PBEsol run on MoAgNi2 (space group Pmm2) finished: density of states within about 0.2 eV of the Fermi level = 1.072 states/eV per atom, mean Fermi velocity = 2.473 10⁵ m/s, shear modulus (Hill average) = 43.71 GPa, Young's modulus (Hill average) = 122.8 GPa, Drude plasma energy (mean over directions) = 4.319 eV, resistivity times mean free path, ρλ (mean over directions) = 8.908 10⁻¹⁶ Ω m²
optB88-vdW run on Al2Y (space group I4/mmm) finished: density of states within about 0.2 eV of the Fermi level = 0.711 states/eV per atom, mean Fermi velocity = 5.206 10⁵ m/s
PBEsol run on Al2Ni3As (space group R-3m) (remark: doubtful: the average over energy may be far from the value at the Fermi level itself, and can even change the other way) finished: density of states within about 0.2 eV of the Fermi level = 0.437 states/eV per atom
PBEsol run on CuNi2Co3 (space group P4/mmm) finished: density of states within about 0.2 eV of the Fermi level = 1.085 states/eV per atom, spin polarisation near the Fermi level = -72.13 %, shear modulus (Hill average) = 105.0 GPa, Young's modulus (Hill average) = 272.0 GPa, elastic constant C11 = 408.9 GPa, elastic constant C12 = 99.03 GPa
OFR2 run on RhIn2 (space group Fm-3m) finished: density of states within about 0.2 eV of the Fermi level = 0.514 states/eV per atom, mean Fermi velocity = 8.486 10⁵ m/s
r2SCAN run on La2CuGeAl6 (space group P4mm) finished: density of states within about 0.2 eV of the Fermi level = 0.423 states/eV per atom
PBEsol run on CaNiSn (space group P4/nmm) finished: density of states within about 0.2 eV of the Fermi level = 0.724 states/eV per atom
HSE06 run on Rh4Zn3Al (space group I4/mmm) finished: density of states within about 0.2 eV of the Fermi level = 0.324 states/eV per atom, shear modulus (Hill average) = 94.31 GPa, Young's modulus (Hill average) = 243.6 GPa, elastic constant C11 = 334.6 GPa, elastic constant C12 = 106.5 GPa, elastic constant C13 = 144.5 GPa
LDA run on LaCuPb (space group P63mc) finished: density of states within about 0.2 eV of the Fermi level = 0.195 states/eV per atom
LDA run on Hf2SnS3Te3 (space group P3m1) finished: density of states within about 0.2 eV of the Fermi level = 0.329 states/eV per atom
HSE06 run on Mo2RuNi (space group Pmm2) finished: density of states within about 0.2 eV of the Fermi level = 0.724 states/eV per atom, mean Fermi velocity = 4.305 10⁵ m/s
WC run on CaAuZn2Si (space group I4mm) finished: density of states within about 0.2 eV of the Fermi level = 0.316 states/eV per atom
SCAN run on WAl (space group P63/mmc) finished: density of states within about 0.2 eV of the Fermi level = 0.519 states/eV per atom, mean Fermi velocity = 7.094 10⁵ m/s
PBEsol run on Ti2CAs (space group R-3m) finished: density of states within about 0.2 eV of the Fermi level = 0.773 states/eV per atom, mean Fermi velocity = 3.026 10⁵ m/s, shear modulus (Hill average) = 46.17 GPa, Young's modulus (Hill average) = 127.1 GPa, Drude plasma energy (mean over directions) = 4.391 eV, Drude plasma energy (in the basal plane) = 4.874 eV
r2SCAN+SOC run on Nb2Pt3 (space group I4/mmm) finished: density of states within about 0.2 eV of the Fermi level = 0.522 states/eV per atom
PBEsol run on Nb8Cr (space group I4/mmm) finished: density of states within about 0.2 eV of the Fermi level = 1.338 states/eV per atom, shear modulus (Hill average) = 20.30 GPa, Young's modulus (Hill average) = 58.76 GPa, elastic constant C11 = 264.4 GPa, elastic constant C12 = 147.1 GPa, elastic constant C13 = 147.1 GPa